Simulation summary

| Crystal | Case | Method | Remark | Core-level Ga 2p3/2 binding-energy shift (relative to the substrate's own line) [eV] |
|---|---|---|---|---|
| clean surface of InGaZnO4 in the amorphous phase | surface Ga atom (bonded to 3 O; 1.3 Å below the adsorbate-free surface's top heavy atom) beside reacted AlMe2Cl (split into CH3AlCl (on O) and CH3 (on O)), surface concentration Γ = 0.86 nm⁻² | PBEsol ΔSCF on r2SCAN+rVV10 geometries | its lab check passed, but had no case like this; one small patch, and a learned potential made the glass; other products may be lower | 0.50 |